Na₃H₂At (I4/mmm, tetragonal), +1% biaxial strain parallel to (001); HSE; calculated bandgap 4.2 eV
La₃SbBi₂ (P3̄m1, trigonal); HSE; calculated bandgap 0.0 eV